Formula, System, Method, Remark, ¹⁷O quadrupole coupling constant (C_Q) [MHz], Quadrupole asymmetry parameter η
"InGaZnO4 (amorphous, low density, 4.75 g/cm³)", "O atom (bonded to 2 In and 1 Ga; 3.31 Å from the defect) at interstitial H (charge -1; as a hydroxyl; nearest metals In at 2.6 Å, Zn at 2.7 Å, In at 2.7 Å, Ga at 3.0 Å and Ga at 3.1 Å)", r2SCAN, "such values missed their lab check; a learned potential made the glass; metals trap two of the electrons, and in HSE06 such forms are almost never as stable as charge +1", 5.42, 0.39